Calculated properties

Formula  Symmetry  Method  Result
rhombohedral Ca2SnBr6  R-3m, rhombohedral  HSE06 hybrid DFT  calculated direct band gap 3.25 eV
hexagonal V2GeN  P63/mmc, hexagonal  DFT (PBEsol)  bulk modulus B 210 GPa
orthorhombic Sc3As2S  Immm, orthorhombic  r2SCAN meta-GGA  formation energy per atom -1.8 eV atom⁻¹
hexagonal Nb3S4  P63/m, hexagonal  r2SCAN meta-GGA  formation energy per atom -1.3 eV atom⁻¹